DFT results

* γ′-Co4N, -1% [001] uniaxial strain: AM05+SOC calculated band gap 0.0 eV